Relaxed structures from a DFT study of these cases:
- an In vacancy with added 3 H near the interface of amorphous HfO2 on amorphous In2O3
- an In vacancy near the interface of amorphous HfO2 on amorphous In2O3

They can include metastable forms and reference structures, such as a clean host or a free molecule. Learned potentials proposed many of the starting structures, and made any amorphous part.

A periodic cell (H3Hf40In51O158, charge +2), relaxed in r2SCAN:
252
Lattice="11 0 0 0 11 0 0 0 26.2338" pbc="T T T"
O 10.9 9.502 0.018
Hf 5.389 5.531 0.194
Hf 7.722 8.214 0.249
O 5.854 9.508 0.225
O 9.52 7.213 0.307
O 10.954 4.574 0.384
O 1.093 0.848 0.533
In 9.825 0.235 0.616
O 3.777 6.568 0.592
O 7.731 0.883 0.717
In 1.701 5.75 0.761
O 2.709 3.722 0.97
O 2.813 9.703 1.14
In 0.759 2.903 1.344
In 5.737 0.384 1.366
In 4.378 8.371 1.51
O 3.784 1.309 1.568
O 8.652 9.418 1.709
O 9.911 1.995 1.844
O 6.52 7.46 1.832
In 7.942 2.875 1.986
O 5.534 4.719 1.999
In 10.638 8.412 1.959
O 1.409 7.358 2.184
In 2.139 0.186 2.461
O 6.095 2.088 2.604
In 4.192 3.126 2.646
O 0.982 4.837 2.855
O 8.241 4.724 3.001
O 0.169 10.274 3.088
O 1.359 2.001 3.249
O 5.591 10.184 3.187
In 6.51 5.941 3.397
In 7.403 9.067 3.354
O 4.204 7.543 3.472
In 10.112 5.412 3.605
In 2.335 6.506 3.829
O 9.844 7.523 3.764
In 10.293 1.432 3.867
O 8.252 1.962 4.042
O 3.474 4.525 4.141
In 6.323 0.938 4.515
O 2.63 10.587 4.508
O 4.326 1.977 4.603
In 1.548 3.64 4.61
O 10.405 3.465 4.732
O 7.025 7.523 4.672
In 4.174 9.069 4.924
O 7.809 10.375 4.948
In 0.738 9.638 5.058
O 6.378 4.919 5.313
O 2.186 8.099 5.343
In 8.276 3.566 5.438
O 1.241 5.617 5.537
O 10.676 0.528 5.693
O 9.146 5.52 5.652
In 4.741 3.684 5.769
In 8.874 7.558 5.758
In 3.167 0.897 6.122
O 6.693 2.345 6.178
O 5.018 10.659 6.189
O 1.815 2.616 6.419
O 10.269 8.962 6.479
In 8.928 10.656 6.643
O 4.568 7.898 6.75
In 10.72 4.958 6.943
In 6.017 6.315 6.896
In 2.579 6.747 7.009
O 4.156 5.205 7.184
O 7.399 7.896 7.346
O 4.194 2.362 7.437
O 9.604 3.157 7.43
In 0.301 1.648 7.514
O 1.849 10.952 7.611
In 5.993 1.401 7.869
In 5.643 9.373 7.925
O 1.507 5.049 8.128
O 7.363 10.787 8.089
O 10.011 6.473 8.216
O 10.077 0.194 8.386
In 2.916 3.631 8.481
O 1.587 7.74 8.523
In 0.341 9.369 8.549
O 7.161 5.282 8.579
O 4.703 0.084 9.055
In 8.273 7.177 9.121
In 8.657 3.561 9.331
O 1.452 2.219 9.352
In 2.655 0.424 9.609
O 6.643 2.485 9.555
O 5.623 8.153 9.631
In 0.622 6.124 9.669
O 9.55 8.918 9.664
In 8.63 10.894 9.989
In 5.965 4.502 10.117
O 10.325 4.473 10.1
O 3.988 4.159 10.163
H 3.809 7.555 10.349
H 6.017 8.792 10.277
O 1.359 10.024 10.398
O 9.277 1.921 10.657
In 5.564 0.975 10.897
O 3.082 7.181 10.882
H 5.567 6.929 10.981
O 6.771 10.265 10.982
In 0.301 2.893 11.093
O 7.963 7.327 11.139
O 3.57 1.224 11.357
O 7.635 4.393 11.408
O 0.357 7.157 11.44
O 1.547 4.691 11.545
O 5.535 6.129 11.554
In 9.646 8.34 11.795
In 1.895 8.629 11.812
In 3.508 5.327 11.912
O 9.147 10.374 12.032
In 8.29 2.743 12.488
O 6.644 1.461 12.585
In 7.464 6.101 12.706
O 0.924 1.582 12.762
O 10.209 3.694 12.942
In 0.072 5.557 12.888
In 3.012 2.268 13.076
O 4.479 3.764 13.112
In 7.28 10.512 13.107
O 0.331 9.034 13.288
O 9.381 6.889 13.436
O 3.268 9.051 13.36
In 10.468 10.928 13.486
O 6.24 8.68 13.762
O 3.501 6.249 13.876
O 9.272 1.574 14.042
O 1.674 3.845 14.195
O 7.326 3.574 14.347
O 6.249 6.105 14.45
O 3.701 0.952 14.551
Hf 0.158 2.628 14.598
Hf 4.394 7.937 14.596
O 9.004 9.481 14.622
In 2.302 10.363 14.72
Hf 5.441 4.135 14.849
O 0.635 6.288 14.8
O 6.994 0.327 15.113
Hf 10.449 7.984 15.129
O 0.603 0.524 15.186
O 6.46 8.56 15.24
Hf 2.37 5.43 15.455
Hf 8.018 2.14 15.671
O 9.743 3.547 15.741
O 1.261 8.792 15.702
O 3.625 3.831 15.895
O 3.927 9.627 15.997
O 9.068 6.381 16.143
Hf 4.968 0.577 16.169
O 5.931 2.509 16.253
Hf 7.122 6.727 16.348
O 3.468 7.084 16.265
Hf 8.148 10.008 16.451
O 9.256 0.723 16.625
O 0.985 2.472 16.589
O 5.77 5.216 16.676
O 9.882 8.88 16.94
Hf 9.385 4.694 17.317
Hf 2.406 8.495 17.348
Hf 0.205 0.815 17.417
O 1.83 5.037 17.371
O 7.204 8.365 17.429
O 8.081 3.148 17.55
O 6.339 10.809 17.453
O 3.633 1.058 17.556
Hf 2.638 3.103 17.642
O 1.404 10.273 17.974
Hf 6.305 3.922 18.062
O 0.855 7.42 18.112
O 7.643 5.606 18.232
O 4.471 3.32 18.553
O 10.663 4.45 18.767
O 8.564 10.129 18.779
O 1.55 1.642 18.94
O 10.118 1.525 19.021
Hf 10.241 8.589 18.969
Hf 6.571 9.653 19.073
O 3.281 9 19.163
Hf 2.965 0.104 19.392
Hf 1.307 5.785 19.351
O 5.866 7.85 19.524
O 2.186 3.855 19.612
O 3.238 6.228 19.619
O 9.042 7.275 19.798
O 5.007 10.743 19.866
Hf 0.266 2.911 20.122
O 6.155 4.466 20.093
Hf 7.161 6.404 20.25
Hf 8.973 0.523 20.39
O 10.569 9.975 20.371
O 7.241 1.775 20.546
Hf 4.132 3.622 20.52
O 0.484 7.498 20.591
Hf 4.071 7.633 20.603
O 3.679 1.663 20.793
O 7.224 10.211 21.008
O 0.35 4.93 21.146
O 2.019 10.672 21.206
O 9.612 2.455 21.305
O 8.496 5.12 21.253
Hf 5.676 0.746 21.525
O 5.504 6.602 21.619
Hf 7.511 3.456 21.797
Hf 9.918 6.54 21.849
Hf 0.901 9.1 21.838
O 3.237 4.685 21.95
O 1.125 2.451 21.958
O 7.851 7.55 21.979
O 5.422 2.823 22.121
O 2.78 7.982 22.116
O 9.289 0.124 22.356
O 10.029 8.521 22.674
O 4.294 10.883 22.701
Hf 2.526 1.045 22.795
Hf 8.052 9.542 22.873
Hf 1.342 4.433 22.994
O 6.534 4.739 23.206
O 0.575 6.421 23.223
Hf 10.26 1.742 23.251
O 6.799 0.279 23.473
O 8.248 2.731 23.473
Hf 6.63 6.74 23.466
Hf 4.482 4.376 23.572
O 6.19 8.776 23.626
O 0.833 0.508 23.709
O 3.026 2.799 23.788
O 9.1 6.279 23.902
O 1.185 8.968 23.898
O 10.78 3.62 23.967
Hf 2.663 7.273 24.114
O 4.693 6.356 24.175
O 2.552 5.211 24.421
Hf 5.057 10.272 24.522
Hf 10.466 7.86 24.737
O 3.151 0.412 24.831
O 8.584 9.024 24.807
O 3.557 8.897 24.946
O 9.392 1.085 24.989
Hf 7.456 1.742 25.071
In 9.403 4.685 25.264
O 5.499 1.119 25.536
O 4.966 3.846 25.479
O 6.899 6.57 25.563
O 1.259 7.282 25.635
Hf 1.818 10.091 25.594
In 3.535 2.234 25.852
O 7.877 3.533 26.125

A periodic cell (H3Hf40In51O158, charge +2), relaxed in r2SCAN:
252
Lattice="11 0 0 0 11 0 0 0 26.2338" pbc="T T T"
O 10.909 9.502 0.022
Hf 5.383 5.502 0.176
O 5.857 9.499 0.241
O 9.53 7.21 0.307
Hf 7.742 8.217 0.265
O 10.974 4.571 0.384
O 1.117 0.847 0.532
In 9.83 0.234 0.607
O 3.789 6.556 0.607
O 7.742 0.883 0.714
In 1.708 5.756 0.774
O 2.736 3.72 0.968
O 2.826 9.7 1.141
In 0.784 2.901 1.339
In 5.761 0.378 1.38
In 4.392 8.365 1.497
O 3.811 1.306 1.576
O 8.677 9.436 1.716
O 9.936 1.99 1.835
O 6.586 7.5 1.893
In 7.974 2.879 1.984
O 5.572 4.726 1.989
In 10.653 8.431 1.974
O 1.413 7.367 2.196
In 2.165 0.188 2.461
O 6.13 2.094 2.599
In 4.228 3.128 2.646
O 1.02 4.847 2.853
O 8.304 4.743 2.952
O 0.206 10.279 3.11
O 1.39 2.008 3.245
O 5.638 10.199 3.224
In 6.586 5.927 3.383
In 7.435 9.044 3.378
O 4.225 7.568 3.46
In 10.153 5.418 3.615
In 2.371 6.523 3.83
O 9.818 7.526 3.751
In 10.328 1.431 3.859
O 8.292 1.973 4.04
O 3.514 4.534 4.136
In 6.376 0.948 4.518
O 2.682 10.608 4.508
O 4.381 1.989 4.601
In 1.589 3.648 4.606
O 10.444 3.47 4.721
O 7.043 7.496 4.732
In 4.226 9.096 4.912
O 7.851 10.36 4.966
In 0.799 9.67 5.084
O 6.455 4.884 5.284
O 2.231 8.116 5.344
In 8.35 3.553 5.481
O 1.29 5.624 5.536
O 10.708 0.542 5.694
O 9.206 5.53 5.681
In 4.791 3.704 5.759
In 8.927 7.57 5.764
In 3.223 0.91 6.125
O 6.773 2.319 6.191
O 5.072 10.678 6.219
O 1.857 2.622 6.416
O 10.311 8.974 6.481
O 4.635 7.926 6.717
In 8.964 10.664 6.654
In 6.1 6.353 6.812
In 10.798 4.969 6.972
In 2.668 6.76 7.002
O 4.256 5.238 7.173
O 4.252 2.382 7.4
O 9.651 3.175 7.431
O 7.438 7.932 7.409
In 0.348 1.654 7.508
O 1.896 10.944 7.597
In 6.039 1.419 7.877
In 5.678 9.381 7.941
O 1.616 5.055 8.117
O 7.414 10.795 8.15
O 10.183 6.537 8.205
O 10.136 0.196 8.371
In 2.969 3.594 8.485
O 7.241 5.312 8.53
O 1.692 7.759 8.515
In 0.389 9.339 8.537
O 4.742 0.16 9.079
In 8.441 7.131 9.086
O 1.488 2.196 9.347
In 8.685 3.594 9.346
O 6.668 2.537 9.549
In 2.676 0.388 9.62
In 0.812 6.115 9.707
O 5.27 8.39 9.734
O 9.591 8.953 9.661
O 10.414 4.481 10.026
In 8.709 10.94 9.965
In 5.988 4.623 10.081
O 4.055 3.981 10.18
H 5.822 7.709 10.153
H 3.747 7.486 10.405
O 1.367 9.999 10.403
O 9.304 1.933 10.646
H 6.14 9.553 10.628
In 5.511 1.18 10.896
O 2.983 7.082 10.875
O 7.85 7.447 11.027
O 6.653 10.314 11.02
In 0.332 2.903 11.075
O 7.744 4.448 11.325
O 3.53 1.153 11.415
O 0.294 7.156 11.418
O 5.494 6.035 11.54
O 1.573 4.694 11.556
In 9.589 8.345 11.776
In 1.873 8.59 11.818
In 3.581 5.258 11.912
O 9.059 10.385 12.011
O 6.707 1.461 12.525
In 8.29 2.814 12.484
In 7.308 6.19 12.598
O 0.88 1.567 12.75
In 0.011 5.57 12.847
O 10.217 3.69 12.924
In 2.955 2.226 13.113
O 4.459 3.649 13.148
In 7.262 10.542 13.173
O 0.279 9.042 13.265
O 9.284 6.903 13.379
O 3.225 8.958 13.39
In 10.437 10.943 13.449
O 6.212 8.721 13.773
O 3.542 6.144 13.924
O 9.231 1.582 14.029
O 1.645 3.812 14.21
O 7.276 3.593 14.337
O 6.199 6.162 14.465
O 3.664 0.904 14.567
Hf 0.121 2.615 14.603
Hf 4.393 7.869 14.607
O 8.965 9.514 14.61
O 0.601 6.302 14.741
In 2.272 10.317 14.723
Hf 5.389 4.17 14.845
O 6.948 0.358 15.129
Hf 10.403 7.989 15.107
O 0.575 0.512 15.17
O 6.444 8.591 15.249
Hf 2.315 5.412 15.448
Hf 7.979 2.169 15.664
O 9.713 3.562 15.728
O 1.21 8.773 15.704
O 3.59 3.833 15.915
O 3.894 9.61 16.025
O 9.063 6.392 16.131
Hf 4.933 0.573 16.183
O 5.896 2.528 16.257
Hf 7.113 6.738 16.34
O 3.414 7.071 16.262
Hf 8.121 10.025 16.459
O 9.224 0.741 16.616
O 0.949 2.461 16.594
O 5.744 5.246 16.686
O 9.85 8.89 16.927
Hf 9.368 4.703 17.317
Hf 2.382 8.494 17.345
Hf 0.173 0.806 17.414
O 1.773 5.027 17.367
O 7.185 8.369 17.431
O 8.057 3.161 17.541
O 6.312 10.808 17.461
O 3.607 1.061 17.57
Hf 2.607 3.099 17.645
Hf 6.277 3.934 18.05
O 1.377 10.268 17.971
O 0.824 7.416 18.115
O 7.635 5.613 18.226
O 4.446 3.327 18.549
O 10.63 4.446 18.78
O 8.544 10.133 18.774
O 1.522 1.632 18.945
O 10.092 1.522 19.02
Hf 10.22 8.587 18.96
Hf 6.552 9.646 19.077
O 3.25 8.99 19.168
Hf 2.94 0.097 19.395
Hf 1.282 5.781 19.351
O 5.847 7.841 19.522
O 2.162 3.85 19.611
O 3.217 6.219 19.614
O 9.023 7.279 19.797
O 4.985 10.729 19.871
Hf 0.246 2.905 20.122
O 6.139 4.466 20.087
Hf 7.147 6.401 20.252
Hf 8.956 0.518 20.39
O 10.553 9.967 20.367
O 7.226 1.766 20.546
Hf 4.115 3.616 20.515
O 0.465 7.49 20.596
Hf 4.054 7.621 20.599
O 3.664 1.657 20.792
O 7.21 10.203 21.011
O 0.336 4.927 21.153
O 2.002 10.668 21.212
O 9.595 2.452 21.304
O 8.483 5.117 21.251
Hf 5.661 0.739 21.524
O 5.493 6.604 21.627
Hf 7.5 3.45 21.793
Hf 0.888 9.093 21.836
O 3.223 4.681 21.945
Hf 9.904 6.536 21.853
O 1.109 2.447 21.961
O 7.843 7.546 21.984
O 5.409 2.821 22.116
O 2.767 7.972 22.115
O 9.282 0.119 22.355
O 10.021 8.518 22.678
O 4.285 10.874 22.703
Hf 2.515 1.04 22.798
Hf 8.046 9.538 22.878
Hf 1.33 4.429 22.995
Hf 10.251 1.74 23.248
O 6.529 4.734 23.205
O 0.555 6.414 23.236
O 6.791 0.272 23.472
O 8.235 2.72 23.465
Hf 6.632 6.733 23.477
Hf 4.473 4.368 23.56
O 6.192 8.768 23.639
O 0.825 0.509 23.716
O 3.017 2.793 23.788
O 9.077 6.28 23.91
O 1.185 8.965 23.896
O 10.766 3.619 23.968
Hf 2.663 7.269 24.113
O 4.694 6.342 24.187
O 2.55 5.209 24.414
Hf 5.059 10.269 24.523
Hf 10.469 7.859 24.739
O 3.153 0.404 24.83
O 8.589 9.029 24.815
O 3.562 8.887 24.949
O 9.388 1.085 24.986
Hf 7.452 1.744 25.072
In 9.412 4.693 25.277
O 5.504 1.103 25.544
O 4.974 3.817 25.459
O 6.886 6.579 25.591
O 1.269 7.284 25.64
Hf 1.825 10.083 25.598
In 3.54 2.218 25.855
O 7.884 3.534 26.122

A periodic cell (H3Hf40In51O158, charge +3, net moment 1 μB), relaxed in r2SCAN:
252
Lattice="11 0 0 0 11 0 0 0 26.2338" pbc="T T T"
O 10.897 9.506 0.018
Hf 5.367 5.509 0.171
O 5.844 9.503 0.242
O 9.518 7.22 0.318
Hf 7.729 8.221 0.265
O 10.948 4.576 0.39
O 1.1 0.851 0.531
In 9.814 0.235 0.614
O 3.769 6.56 0.604
O 7.723 0.892 0.718
In 1.689 5.755 0.775
O 2.716 3.725 0.969
O 2.806 9.703 1.142
In 0.764 2.9 1.331
In 5.74 0.381 1.378
In 4.372 8.369 1.49
O 3.792 1.311 1.574
O 8.658 9.448 1.713
O 9.919 1.995 1.837
O 6.568 7.501 1.889
In 7.95 2.867 1.976
O 5.549 4.728 1.986
In 10.634 8.436 1.966
O 1.39 7.367 2.198
In 2.146 0.193 2.458
O 6.104 2.096 2.608
In 4.206 3.133 2.643
O 0.988 4.848 2.855
O 8.253 4.699 3.035
O 0.184 10.285 3.106
O 1.367 2.011 3.247
O 5.614 10.201 3.227
In 6.531 5.94 3.384
In 7.416 9.046 3.372
O 4.208 7.565 3.459
In 10.122 5.432 3.596
O 9.78 7.537 3.741
In 2.353 6.526 3.826
In 10.312 1.434 3.86
O 8.273 1.943 4.033
O 3.49 4.538 4.135
In 6.35 0.943 4.514
O 2.657 10.609 4.51
O 4.349 1.989 4.609
In 1.565 3.653 4.598
O 10.42 3.479 4.745
O 6.997 7.505 4.727
In 4.202 9.098 4.907
O 7.817 10.346 4.98
In 0.77 9.666 5.072
O 6.398 4.901 5.291
O 2.207 8.12 5.344
In 8.288 3.583 5.395
O 1.267 5.635 5.531
O 10.691 0.543 5.697
O 9.159 5.543 5.655
In 4.753 3.698 5.766
In 8.886 7.582 5.758
In 3.189 0.917 6.12
O 6.742 2.34 6.179
O 5.046 10.69 6.222
O 1.844 2.638 6.417
O 10.29 8.973 6.485
O 4.588 7.928 6.734
In 8.944 10.67 6.652
In 6.053 6.359 6.809
In 10.748 4.97 6.918
In 2.612 6.766 7
O 4.203 5.235 7.18
O 4.225 2.379 7.437
O 7.405 7.923 7.379
In 0.316 1.673 7.496
O 9.646 3.179 7.451
O 1.862 10.96 7.601
In 6.017 1.396 7.848
In 5.651 9.383 7.924
O 1.537 5.062 8.117
O 7.387 10.786 8.145
O 10.062 6.489 8.21
O 10.107 0.209 8.378
In 2.937 3.64 8.468
O 1.636 7.759 8.53
In 0.361 9.368 8.527
O 7.223 5.289 8.558
O 4.7 0.11 9.076
In 8.328 7.175 9.107
O 1.463 2.234 9.341
In 8.694 3.614 9.326
In 2.635 0.425 9.6
O 6.632 2.488 9.559
In 0.67 6.138 9.656
O 5.504 8.204 9.659
O 9.568 8.939 9.656
In 8.693 10.939 9.981
In 5.98 4.532 10.05
O 10.35 4.52 10.143
O 4.016 4.131 10.162
H 5.876 8.789 10.343
H 3.809 7.564 10.364
O 1.338 10.036 10.404
O 9.307 1.945 10.64
In 5.466 1.116 10.849
O 3.1 7.181 10.919
H 5.561 6.927 10.973
In 0.341 2.916 11.082
O 7.929 7.403 11.114
O 6.755 10.44 11.071
O 3.508 1.239 11.382
O 7.651 4.378 11.373
O 0.384 7.157 11.427
O 5.561 6.113 11.523
O 1.592 4.679 11.568
In 9.677 8.335 11.771
In 1.898 8.641 11.808
In 3.55 5.316 11.921
O 9.137 10.363 12.019
O 6.737 1.308 12.485
In 8.349 2.743 12.461
In 7.499 6.105 12.654
O 0.904 1.587 12.757
O 10.222 3.702 12.943
In 0.099 5.559 12.875
In 2.971 2.288 13.117
O 4.495 3.719 13.09
In 7.355 10.383 13.225
O 0.305 9.037 13.278
O 9.405 6.886 13.4
O 3.226 9.076 13.379
In 10.509 10.954 13.425
O 6.206 8.569 13.701
O 3.609 6.207 13.919
O 9.269 1.548 14.027
O 7.237 3.367 14.238
O 1.662 3.834 14.208
O 6.438 5.959 14.441
O 3.703 0.959 14.561
Hf 0.13 2.633 14.614
Hf 4.333 7.984 14.63
O 8.943 9.454 14.618
Hf 5.442 4.121 14.833
O 0.671 6.309 14.772
In 2.288 10.392 14.76
O 6.968 0.304 15.116
Hf 10.449 7.978 15.119
O 0.584 0.537 15.182
O 6.387 8.484 15.195
Hf 2.383 5.424 15.471
Hf 8.007 2.12 15.682
O 9.681 3.553 15.709
O 1.246 8.803 15.702
O 3.62 3.815 15.887
O 3.91 9.64 16.018
O 9.101 6.38 16.149
Hf 4.954 0.59 16.196
O 5.926 2.51 16.27
Hf 7.139 6.702 16.333
O 3.424 7.097 16.277
Hf 8.147 10.004 16.485
O 9.248 0.72 16.623
O 0.941 2.487 16.602
O 5.75 5.225 16.662
O 9.877 8.887 16.93
Hf 9.377 4.688 17.325
Hf 0.189 0.815 17.432
O 1.82 5.031 17.368
O 7.175 8.363 17.396
Hf 2.367 8.491 17.376
O 8.066 3.146 17.548
O 6.337 10.817 17.462
O 3.609 1.063 17.563
Hf 2.619 3.098 17.65
O 1.39 10.274 17.978
Hf 6.288 3.929 18.054
O 0.825 7.41 18.116
O 7.641 5.602 18.215
O 4.455 3.327 18.547
O 10.654 4.443 18.771
O 8.549 10.116 18.771
O 1.533 1.639 18.943
O 10.1 1.519 19.024
Hf 10.216 8.581 18.973
Hf 6.551 9.641 19.078
O 3.259 8.997 19.175
Hf 2.948 0.099 19.408
Hf 1.291 5.778 19.365
O 5.851 7.836 19.515
O 2.173 3.851 19.613
O 3.219 6.231 19.615
O 9.012 7.276 19.794
O 4.994 10.732 19.866
Hf 0.252 2.905 20.131
O 6.144 4.466 20.086
Hf 7.144 6.399 20.263
Hf 8.957 0.516 20.395
O 10.553 9.965 20.37
O 7.229 1.765 20.548
Hf 4.123 3.614 20.518
O 0.461 7.487 20.595
Hf 4.058 7.625 20.61
O 3.668 1.655 20.792
O 7.215 10.198 21.004
O 0.341 4.92 21.151
O 8.488 5.111 21.248
O 2 10.667 21.211
O 9.598 2.446 21.307
Hf 5.665 0.738 21.529
O 5.493 6.606 21.628
Hf 7.504 3.448 21.796
Hf 0.886 9.091 21.841
O 3.227 4.68 21.943
Hf 9.903 6.531 21.86
O 1.113 2.442 21.961
O 7.841 7.539 21.987
O 5.412 2.819 22.118
O 2.762 7.97 22.118
O 9.278 0.116 22.357
O 10.018 8.514 22.679
O 4.281 10.871 22.699
Hf 2.514 1.038 22.801
Hf 8.042 9.535 22.878
Hf 1.333 4.423 22.999
O 6.528 4.736 23.201
O 0.551 6.407 23.235
Hf 10.248 1.733 23.255
O 6.786 0.275 23.466
O 8.239 2.728 23.473
Hf 6.631 6.733 23.486
Hf 4.473 4.368 23.561
O 6.185 8.769 23.634
O 0.823 0.501 23.718
O 3.012 2.795 23.786
O 9.073 6.276 23.913
O 1.177 8.96 23.899
O 10.772 3.609 23.972
Hf 2.656 7.268 24.12
O 4.693 6.341 24.192
O 2.549 5.208 24.416
Hf 5.049 10.267 24.522
Hf 10.459 7.857 24.744
O 3.146 0.407 24.829
O 8.578 9.024 24.812
O 9.376 1.078 24.988
O 3.553 8.889 24.954
Hf 7.441 1.743 25.07
In 9.4 4.676 25.263
O 5.494 1.103 25.539
O 4.966 3.818 25.461
O 6.88 6.578 25.595
O 1.255 7.279 25.641
Hf 1.811 10.09 25.594
In 3.529 2.223 25.853
O 7.87 3.534 26.124

A periodic cell (H3Hf40In51O158, charge +4), relaxed in r2SCAN:
252
Lattice="11 0 0 0 11 0 0 0 26.2338" pbc="T T T"
O 10.9 9.515 0.008
Hf 5.426 5.516 0.178
Hf 7.733 8.222 0.218
O 5.857 9.523 0.233
O 9.527 7.216 0.289
O 10.947 4.581 0.401
In 9.826 0.248 0.624
O 1.084 0.853 0.56
O 3.804 6.534 0.585
O 7.726 0.911 0.735
In 1.728 5.726 0.658
O 2.702 3.714 0.98
O 2.796 9.69 1.149
In 5.729 0.396 1.367
In 0.75 2.909 1.369
In 4.37 8.361 1.44
O 3.777 1.308 1.577
O 8.668 9.426 1.685
O 6.536 7.462 1.801
O 9.906 2.007 1.882
In 10.656 8.393 1.916
In 7.934 2.875 1.99
O 5.564 4.697 1.988
O 1.397 7.283 2.139
In 2.129 0.178 2.463
O 6.095 2.086 2.637
In 4.199 3.123 2.638
O 0.969 4.78 2.891
O 0.174 10.236 3.092
O 8.209 4.687 3.171
O 5.579 10.201 3.21
O 1.335 1.974 3.292
In 7.389 9.094 3.291
In 6.408 5.991 3.386
O 4.246 7.501 3.424
In 10.134 5.414 3.626
O 9.857 7.502 3.741
In 2.364 6.461 3.759
In 10.288 1.427 3.903
O 8.257 1.932 4.063
O 3.484 4.523 4.136
In 6.33 0.928 4.527
O 2.635 10.562 4.519
O 4.306 1.975 4.615
In 1.566 3.614 4.617
O 6.975 7.571 4.628
O 10.393 3.496 4.844
In 4.207 9.056 4.863
In 0.743 9.581 5.034
O 7.831 10.331 4.95
In 8.202 3.662 5.301
O 6.334 4.969 5.312
O 2.217 8.059 5.265
O 1.257 5.593 5.555
In 8.816 7.609 5.649
O 10.699 0.492 5.716
In 4.742 3.672 5.773
O 9.15 5.577 5.807
In 3.163 0.88 6.112
O 6.684 2.404 6.172
O 5.046 10.665 6.174
O 1.811 2.624 6.46
O 10.283 8.896 6.495
In 8.956 10.623 6.637
O 4.574 7.894 6.732
In 10.758 4.846 6.918
In 6.006 6.305 6.921
In 2.586 6.72 6.917
O 4.122 5.185 7.194
O 7.445 7.863 7.32
O 4.192 2.33 7.449
In 0.301 1.618 7.538
O 9.675 3.118 7.554
O 1.862 10.948 7.635
In 6.004 1.395 7.843
In 5.673 9.378 7.862
O 7.391 10.796 8.074
O 1.451 5.001 8.184
O 10.09 0.148 8.418
O 1.519 7.691 8.4
In 2.906 3.603 8.454
O 7.082 5.304 8.625
In 0.352 9.37 8.556
O 9.923 6.053 8.692
O 4.735 0.044 9.046
In 8.078 7.237 9.225
In 8.559 3.549 9.291
O 1.437 2.201 9.388
In 2.689 0.399 9.603
O 6.625 2.482 9.553
O 5.819 8.138 9.566
O 9.543 8.835 9.647
O 9.95 5.082 9.849
In 1.012 6.179 9.807
In 8.648 10.852 9.975
O 3.924 4.185 10.168
In 5.91 4.49 10.172
H 3.675 7.426 10.244
H 6.116 8.812 10.24
O 1.419 9.957 10.379
O 9.364 2.054 10.616
O 2.959 7.097 10.811
In 5.589 0.934 10.883
H 5.53 6.941 11.027
O 6.808 10.238 10.97
In 0.357 2.777 11.145
O 3.599 1.222 11.333
O 7.898 7.404 11.252
O 7.605 4.412 11.42
O 1.439 4.68 11.406
O 0.383 7.162 11.502
O 5.471 6.138 11.584
In 9.655 8.327 11.814
In 1.898 8.647 11.89
In 3.462 5.272 11.962
O 9.201 10.406 11.997
O 6.689 1.436 12.549
In 8.287 2.765 12.489
O 0.985 1.548 12.795
O 10.23 3.687 12.813
In 7.428 6.109 12.76
In 0.059 5.559 12.944
In 3.064 2.217 13.091
O 4.478 3.758 13.113
In 7.313 10.488 13.112
O 0.313 9.026 13.313
O 3.298 9.083 13.354
O 9.377 6.869 13.454
In 10.442 10.903 13.557
O 3.41 6.299 13.826
O 6.253 8.676 13.764
O 9.309 1.611 14.026
O 1.653 3.896 14.117
O 7.33 3.594 14.331
O 6.17 6.122 14.473
O 3.733 0.93 14.557
Hf 0.187 2.628 14.607
Hf 4.406 7.927 14.597
O 8.993 9.496 14.603
In 2.319 10.362 14.76
Hf 5.44 4.119 14.884
O 0.604 6.273 14.85
O 7.017 0.342 15.105
O 0.62 0.528 15.199
Hf 10.446 7.98 15.153
O 6.471 8.566 15.244
Hf 2.364 5.439 15.469
Hf 8.036 2.153 15.663
O 9.763 3.59 15.69
O 1.276 8.776 15.699
O 3.605 3.826 15.864
O 3.947 9.613 15.999
O 9.046 6.405 16.14
Hf 4.986 0.572 16.188
O 5.946 2.507 16.25
O 3.485 7.07 16.252
Hf 7.104 6.734 16.379
Hf 8.148 10.025 16.463
O 9.272 0.74 16.606
O 0.996 2.487 16.565
O 5.776 5.19 16.692
O 9.885 8.901 16.93
Hf 9.4 4.712 17.299
Hf 0.218 0.826 17.428
O 1.84 5.041 17.373
O 7.206 8.377 17.435
Hf 2.413 8.486 17.362
O 3.642 1.068 17.55
O 8.11 3.16 17.523
O 6.36 10.821 17.457
Hf 2.642 3.108 17.657
O 1.42 10.279 17.956
Hf 6.332 3.911 18.088
O 0.85 7.422 18.1
O 7.653 5.607 18.232
O 4.476 3.341 18.545
O 10.668 4.46 18.755
O 8.57 10.143 18.771
O 1.554 1.658 18.925
O 10.123 1.537 19.021
Hf 10.239 8.599 18.969
Hf 6.576 9.663 19.087
O 3.283 9.01 19.163
Hf 2.971 0.114 19.398
Hf 1.304 5.795 19.358
O 5.87 7.859 19.52
O 2.186 3.865 19.617
O 3.238 6.239 19.602
O 9.041 7.287 19.792
O 5.01 10.755 19.862
Hf 0.262 2.926 20.13
O 6.161 4.473 20.097
Hf 7.167 6.414 20.251
Hf 8.975 0.541 20.393
O 10.574 9.987 20.361
O 7.239 1.793 20.538
Hf 4.131 3.642 20.52
O 0.486 7.505 20.578
Hf 4.075 7.636 20.595
O 3.685 1.68 20.782
O 7.229 10.229 21.007
O 0.347 4.937 21.146
O 2.017 10.693 21.202
O 9.607 2.47 21.309
O 8.495 5.132 21.254
Hf 5.673 0.766 21.524
O 5.506 6.606 21.611
Hf 7.515 3.468 21.803
Hf 9.922 6.548 21.847
Hf 0.906 9.11 21.822
O 1.123 2.462 21.96
O 3.237 4.705 21.958
O 7.851 7.566 21.973
O 5.419 2.838 22.123
O 2.788 7.999 22.102
O 9.296 0.138 22.357
O 10.035 8.533 22.66
O 4.292 10.9 22.7
Hf 2.518 1.057 22.8
Hf 8.057 9.556 22.869
Hf 1.344 4.443 23.001
O 6.536 4.746 23.213
O 0.593 6.439 23.213
Hf 10.257 1.757 23.262
Hf 6.624 6.752 23.45
O 6.8 0.297 23.475
O 8.25 2.752 23.488
Hf 4.487 4.377 23.571
O 6.198 8.789 23.636
O 0.832 0.535 23.733
O 3.019 2.812 23.789
O 9.118 6.293 23.892
O 1.197 8.994 23.877
O 10.782 3.637 23.974
Hf 2.675 7.288 24.091
O 4.69 6.359 24.163
O 2.537 5.224 24.453
Hf 5.06 10.29 24.515
Hf 10.477 7.876 24.714
O 3.151 0.416 24.837
O 8.602 9.043 24.796
O 9.385 1.103 25.003
O 3.566 8.899 24.956
Hf 7.452 1.76 25.076
In 9.403 4.703 25.264
O 5.498 1.127 25.542
O 4.968 3.838 25.476
O 6.914 6.576 25.541
O 1.275 7.324 25.62
Hf 1.816 10.091 25.587
In 3.525 2.236 25.852
O 7.869 3.566 26.15
